[ωB97M(2) with measured sublimation enthalpies] reaction Ir(CH2CHCH2)(CO)3(g) + 6 N2O(g) → Ir(s) + 3 CO2(g) + 3 CO(g) + 5/2 H2(g) + 6 N2(g) (remark: the same calculation in ωB97M-V missed its lab check): enthalpy of reaction at 298 K = -16.11 eV
[ωB97M(2) with measured sublimation enthalpies] reaction Rh(CH2CHCHCH2)Cp(g) + 15/2 H2(g) → Rh(s) + CH2CHCHCH2(g) + 5 CH4(g) (remark: the same calculation in ωB97M-V missed its lab check): enthalpy of reaction at 298 K = -5.26 eV
[ωB97M(2) with measured sublimation enthalpies] the reaction Ru(Me-amd)2(CO)2(g) + 3/2 SiH4(g) → Ru(s) + 3/2 SiH3N(C(CH3)(NCH3))(CH3)(g) + 1/2 C2H6(g) + CH2NH(g) + 2 CO(g), Me-amd: N,N'-dimethylacetamidinate (remark: the same calculation in ωB97M-V missed its lab check): enthalpy of reaction at 298 K = 0.93 eV
[ωB97M-V with measured sublimation enthalpies] the reaction CoCp(CO)2(g) + 5 NH3(g) → Co(s) + 5 HCN(g) + 2 CO(g) + 15/2 H2(g) (remark: this method missed its lab check): enthalpy of reaction at 298 K = 8.38 eV
[CCSD(T) with measured sublimation enthalpies] reaction WBr5(g) + 5/2 chd(g) → W(s) + 5/2 C6H6(g) + 5 HBr(g), chd: 1,3-cyclohexadiene: enthalpy of reaction at 298 K = -0.35 eV
[ωB97M(2) with measured sublimation enthalpies] reaction Cu(hfac)(cod)(g) + 1/2 SiH(CH3)3(g) → Cu(s) + 1/2 Si(CH3)3(OC(CF3)(CHC(CF3)(O)))(g) + 1/2 Hhfac(g) + cod(g), Hhfac: hexafluoroacetylacetone (enol), cod: 1,5-cyclooctadiene, hfac: hexafluoroacetylacetonate (remark: the same calculation in ωB97M-V missed its lab check): enthalpy of reaction at 298 K = 0.11 eV
[ωB97M(2) with measured sublimation enthalpies] reaction NiCp2(g) + 10 O2(g) → Ni(s) + 10 CO2(g) + 5 H2(g) (remark: the same calculation in ωB97M-V missed its lab check): enthalpy of reaction at 298 K = -42.70 eV